{"formula": "step in which adsorbed CCHCH2CCCH2CH2CO and adsorbed O react to give adsorbed CCHCHCCCH2CH2CO and adsorbed OH on Ru(0001)", "xc": "rev-vdW-DF2", "remark": "not checked against measurements", "ΔrE for separately adsorbed species [eV]": 0.52}
{"formula": "the reaction Al(acac)(CH3)* → Al(acac)* + CH3* on Mo(111)", "case": "acac: acetylacetonate", "xc": "rev-vdW-DF2", "remark": "this method puts whole depositions too far uphill", "ΔrE for separately adsorbed species [eV]": 0.13}